According to HSE06-D3(BJ)//r²SCAN+rVV10, the reaction [C4H7O2]* + Ru(EtCp)2 → EtCp* + [C4H7O2]Ru(EtCp) (Ru(EtCp)2 = bis(ethylcyclopentadienyl)ruthenium) at a full inhibitor layer of butanoic acid (bound by nPrCOOH + OH* → C4H7O2* + H2O; 3.4 per nm²), less one molecule per cell, on amorphous SiO2 with 4.1 OH per nm² (1.45 nm² cell) (remark: not checked against measurements; from a constrained structure, not a true saddle; one patch of a glass that a learned potential made; the slab has a lower form) has a TS energy relative to separated reactants of 3.49 eV and an E<sub>a</sub> from the adsorbed state of 4.28 eV.
According to optB88-vdW//r²SCAN+rVV10, the reaction Mo(PhEt)2 → C16H19Mo* + H* (by C-H scission; Mo(PhEt)2 = bis(ethylbenzene)molybdenum) at a full inhibitor layer of ethanol (bound by EtOH → C2H5O* + ½ H2; 6.7 per nm²), less one molecule per cell, on bare W(110) (1.48 nm² cell) (remark: not checked against measurements; an unconfirmed saddle; the inhibitors move aside, over an unknown barrier; the reference layer relaxed to a lower form) has a TS energy relative to separated reactants of 0.92 eV, an E<sub>a</sub> from the adsorbed state of 1.58 eV and a TS energy on the inhibited surface relative to that on the uninhibited surface, each at its best site of 3.81 eV.
At the HSE06-D3(BJ)//r²SCAN+rVV10 level, the reaction [C5H7O2]* + Ru(chd)(CO)3 → [C5H7O2]Ru(chd)(CO)2* + CO (Ru(chd)(CO)3 = tricarbonyl(1,3-cyclohexadiene)ruthenium) at a full inhibitor layer of acetylacetone (enol) (bound by Hacac + NH2* → C5H7O2* + NH3; 3.4 per nm²), less one molecule per cell, on amorphous Si3N4 with 4.3 NH2 and 4.3 NH per nm² (1.16 nm² cell) (remark: not checked against measurements; a lower path may exist; from a constrained structure, not a true saddle; its edge-sharing tetrahedra may be unusually reactive; one patch of a glass that a learned potential made; the slab has a lower form) shows a TS energy relative to separated reactants of 1.24 eV and an E<sub>a</sub> from the adsorbed state of 2.01 eV.
At the r²SCAN+rVV10 level, the reaction Hf(MeCp)2Me(OMe) → Hf(MeCp)2(OMe)* + Me* (Hf(MeCp)2Me(OMe) = methoxo(methyl)bis(methylcyclopentadienyl)hafnium) at a full inhibitor layer of acetylacetone (enol) (bound by Hacac → C5H7O2* + ½ H2; 2.5 per nm²) on clean (0001) surface of ruthenium (supercell area of 1.57 nm²) (remark: not checked against measurements; from a constrained structure, not a true saddle) shows a TS energy relative to separated reactants of -0.03 eV, an E<sub>a</sub> from the adsorbed state of 0.98 eV and a TS energy on the inhibited surface relative to that on the uninhibited surface, each at its best site of 1.68 eV.
At the optB88-vdW//r²SCAN+rVV10 level, the reaction O-H* + Mo(NtBu)2(NMe2)2 → O-Mo(NtBu)2(NMe2)* + HNMe2 (Mo(NtBu)2(NMe2)2 = bis(tert-butylimido)bis(dimethylamido)molybdenum) at a full inhibitor layer of ethanol (bound by EtOH + OH* → C2H5O* + H2O; 5.4 per nm²), less one molecule per cell, on amorphous Al<sub>2</sub>O<sub>3</sub> with 7.2 OH/nm² (supercell area of 1.11 nm²) (remark: not checked against measurements; one patch of a glass that a learned potential made; the slab has a lower form; the top may be a constrained point on the way into the layer) shows a TS energy relative to separated reactants of 0.83 eV and a TS energy on the inhibited surface relative to that on the uninhibited surface, each at its best site of 2.10 eV.